Calculated properties

monoclinic HfO2 (P21/c, #14), defect pair of Ti incorporated on the Hf sublattice and interstitial Li, total magnetic moment 1 μB for q = +2 and 0 μB for q = +1
functional: DD-r2SCAN
remark: the same atoms are lower as another defect; such values missed their lab check
vertical emission energy for radiative electron capture at charge state +2: 4.49 eV

diamond cubic Si, defect pair of a substitutional Pt dopant and interstitial O, total magnetic moment 1 μB for q = +1 and 0 μB for q = 0
functional: HSE06 hybrid DFT
remark: such energies were too low in their lab check
vertical emission energy for radiative electron capture at charge state +1: 0.93 eV
vertical photoionisation energy for hole release from charge state +1: 0.21 eV

3C-CSi (F-43m, #216), Si self-interstitial, total magnetic moment 1 μB for q = +1 and 0 μB for q = 0
functional: r2SCAN meta-GGA
remark: one charge is never the lowest (negative U); such energies were too low in their lab check
vertical emission energy for radiative electron capture at charge state +1: 0.34 eV
vertical photoionization energy for electron emission from charge state 0: 0.88 eV
vertical luminescence energy for valence-band hole capture, initial defect charge 0: 0.84 eV
vertical photoionisation energy for hole release from charge state +1: 1.38 eV